DFT results

Si(100)(2×1) with H–Si–Si–H dimers after taking up 2.5 × 10¹⁴ HCl/cm², recoil ejection of Cl from the surface, momentum imparted along the outward normal to the topmost atom, Cl, held to the surface by 1 Cl-Si bond, 1.18 nm² surface cell at 0 K / r²SCAN (remark: this method missed its lab check on differences between elements' cohesive energies) / E_removal (neutral Cl to infinite separation, unrelaxed) 4.50 eV